Computed values

compound & space group & functional & volumetric mass density [g/cm³] & cohesive energy of the solid [eV/atom] \\
\hline
LiRaF$_{3}$ & No. 221 & r²SCAN & 7.12 & 4.87 \\